DFT results

[r²SCAN] Sc2HfN3 [Immm]: formation energy = -2.18 eV/atom
[r²SCAN] ordered AgIn0.5Al0.5Se2 [I-4]: formation energy = -0.64 eV/atom